Formula	Space group	System	Theory	α_L(300 K) from MD with a universal MLIP [ppm/°C]
CrB-type AlZr	Cmcm	temperature: 1200	PET-MAD, by classical dynamics at 300 K	8.8